Simulation summary

crystal & space group & theory & result \\
\hline
La$_{12}$ZnSi$_5$ & Immm & DFT (r2SCAN) & mean atoms-in-molecules (AIM) basin volume for La 29.6 Å3; mean atoms-in-molecules (AIM) basin volume for Zn 38.2 Å3; mean atoms-in-molecules (AIM) basin volume for Si 29.8 Å3 \\
epsilon-AuSn$_2$ & - & DFT (r2SCAN) & mean atoms-in-molecules (AIM) basin volume for Au 25.2 Å3; mean atoms-in-molecules (AIM) basin volume for Sn 24.4 Å3 \\
Ti$_4$MoFe$_3$ & P4/mmm & DFT (r2SCAN) & mean atoms-in-molecules (AIM) basin volume for Ti 9.7 Å3; mean atoms-in-molecules (AIM) basin volume for Mo 19.7 Å3; mean atoms-in-molecules (AIM) basin volume for Fe 16.5 Å3 \\
C$_{24}$H$_{22}$N$_4$O$_8$S$_2$ & P-1 & r2SCAN+rVV10 & mean atoms-in-molecules (AIM) basin volume for C 10.0 Å3; mean atoms-in-molecules (AIM) basin volume for H 4.9 Å3; mean atoms-in-molecules (AIM) basin volume for O 18.9 Å3; mean atoms-in-molecules (AIM) basin volume for N 14.1 Å3; mean atoms-in-molecules (AIM) basin volume for S 5.8 Å3 \\
strontium metagermanate & P-1 & DFT (r2SCAN) & mean atoms-in-molecules (AIM) basin volume for Sr 17.5 Å3; mean atoms-in-molecules (AIM) basin volume for Ge 8.0 Å3; mean atoms-in-molecules (AIM) basin volume for O 16.6 Å3 \\
Li$_2$SrPbBr$_6$ & R3 & r2SCAN+rVV10 & mean atoms-in-molecules (AIM) basin volume for Li 3.9 Å3; mean atoms-in-molecules (AIM) basin volume for Sr 20.3 Å3; mean atoms-in-molecules (AIM) basin volume for Pb 26.3 Å3; mean atoms-in-molecules (AIM) basin volume for Br 38.9 Å3 \\
SrInSi & C2/m & DFT (r2SCAN) & mean atoms-in-molecules (AIM) basin volume for Sr 20.4 Å3; mean atoms-in-molecules (AIM) basin volume for In 31.5 Å3; mean atoms-in-molecules (AIM) basin volume for Si 27.2 Å3 \\
K2Ge4O7 & P-3m1 & DFT (r2SCAN) & mean atoms-in-molecules (AIM) basin volume for K 18.9 Å3; mean atoms-in-molecules (AIM) basin volume for Ge 15.2 Å3; mean atoms-in-molecules (AIM) basin volume for O 16.0 Å3 \\
Pu7GeBr12 & R-3 & r2SCAN+U & mean atoms-in-molecules (AIM) basin volume for Pu 24.5 Å3; mean atoms-in-molecules (AIM) basin volume for Ge 34.3 Å3; mean atoms-in-molecules (AIM) basin volume for Br 41.6 Å3 \\
K$_3$MoO$_4$F & Pnma & DFT (r2SCAN) & mean atoms-in-molecules (AIM) basin volume for K 20.1 Å3; mean atoms-in-molecules (AIM) basin volume for Mo 11.9 Å3; mean atoms-in-molecules (AIM) basin volume for O 21.0 Å3; mean atoms-in-molecules (AIM) basin volume for F 15.8 Å3 \\
TiAgAuIn & I-4m2 & DFT (r2SCAN) & mean atoms-in-molecules (AIM) basin volume for Ti 11.4 Å3; mean atoms-in-molecules (AIM) basin volume for Ag 19.5 Å3; mean atoms-in-molecules (AIM) basin volume for Au 23.7 Å3; mean atoms-in-molecules (AIM) basin volume for In 17.7 Å3 \\
ordered Mg$_{0.9375}$Zn$_{0.0625}$O & P4/mmm & DFT (r2SCAN) & mean atoms-in-molecules (AIM) basin volume for Mg 4.5 Å3; mean atoms-in-molecules (AIM) basin volume for Zn 8.5 Å3; mean atoms-in-molecules (AIM) basin volume for O 13.9 Å3 \\
LiCa$_3$PtO$_6$ & R-3c & DFT (r2SCAN) & mean atoms-in-molecules (AIM) basin volume for Li 3.3 Å3; mean atoms-in-molecules (AIM) basin volume for Ca 11.5 Å3; mean atoms-in-molecules (AIM) basin volume for Pt 11.1 Å3; mean atoms-in-molecules (AIM) basin volume for O 13.8 Å3 \\
BaZnInBi$_2$ & C2/m & r2SCAN+rVV10 & mean atoms-in-molecules (AIM) basin volume for Ba 31.4 Å3; mean atoms-in-molecules (AIM) basin volume for Zn 19.0 Å3; mean atoms-in-molecules (AIM) basin volume for In 30.8 Å3; mean atoms-in-molecules (AIM) basin volume for Bi 42.0 Å3 \\
La$_5$YMg$_4$ & P4/mmm & DFT (r2SCAN) & mean atoms-in-molecules (AIM) basin volume for La 33.8 Å3; mean atoms-in-molecules (AIM) basin volume for Y 37.1 Å3; mean atoms-in-molecules (AIM) basin volume for Mg 29.9 Å3 \\
LiY3GeS7 & P63 & DFT (r2SCAN) & mean atoms-in-molecules (AIM) basin volume for Li 3.3 Å3; mean atoms-in-molecules (AIM) basin volume for Y 14.6 Å3; mean atoms-in-molecules (AIM) basin volume for Ge 11.8 Å3; mean atoms-in-molecules (AIM) basin volume for S 26.5 Å3 \\
La$_3$Ag$_2$In & P-3m1 & DFT (r2SCAN) & mean atoms-in-molecules (AIM) basin volume for La 25.6 Å3; mean atoms-in-molecules (AIM) basin volume for Ag 30.8 Å3; mean atoms-in-molecules (AIM) basin volume for In 35.7 Å3 \\
SrVAsO$_6$ & P-31c & DFT (r2SCAN) & mean atoms-in-molecules (AIM) basin volume for Sr 17.4 Å3; mean atoms-in-molecules (AIM) basin volume for V 6.2 Å3; mean atoms-in-molecules (AIM) basin volume for As 5.9 Å3; mean atoms-in-molecules (AIM) basin volume for O 14.1 Å3 \\
YFeSi$_3$ & I4mm & DFT (r2SCAN) & mean atoms-in-molecules (AIM) basin volume for Y 14.4 Å3; mean atoms-in-molecules (AIM) basin volume for Fe 14.9 Å3; mean atoms-in-molecules (AIM) basin volume for Si 16.3 Å3 \\
K$_2$TiSnCl$_8$ & P2/m & r2SCAN+rVV10 & mean atoms-in-molecules (AIM) basin volume for K 21.4 Å3; mean atoms-in-molecules (AIM) basin volume for Ti 8.4 Å3; mean atoms-in-molecules (AIM) basin volume for Sn 22.5 Å3; mean atoms-in-molecules (AIM) basin volume for Cl 33.1 Å3 \\
LaMgCu$_2$Ga$_2$ & P-3m1 & DFT (r2SCAN) & mean atoms-in-molecules (AIM) basin volume for La 24.0 Å3; mean atoms-in-molecules (AIM) basin volume for Mg 5.8 Å3; mean atoms-in-molecules (AIM) basin volume for Cu 19.6 Å3; mean atoms-in-molecules (AIM) basin volume for Ga 22.0 Å3 \\
SrNi$_2$P & R-3m & DFT (r2SCAN) & mean atoms-in-molecules (AIM) basin volume for Sr 19.4 Å3; mean atoms-in-molecules (AIM) basin volume for Ni 15.0 Å3; mean atoms-in-molecules (AIM) basin volume for P 19.9 Å3 \\
Cd2Br3Cl & Pm & r2SCAN+rVV10 & mean atoms-in-molecules (AIM) basin volume for Cd 16.6 Å3; mean atoms-in-molecules (AIM) basin volume for Br 34.3 Å3; mean atoms-in-molecules (AIM) basin volume for Cl 30.3 Å3 \\
NaTlCd2Br6 & C2/c & r2SCAN+rVV10 & mean atoms-in-molecules (AIM) basin volume for Na 9.7 Å3; mean atoms-in-molecules (AIM) basin volume for Tl 32.4 Å3; mean atoms-in-molecules (AIM) basin volume for Cd 21.5 Å3; mean atoms-in-molecules (AIM) basin volume for Br 42.3 Å3 \\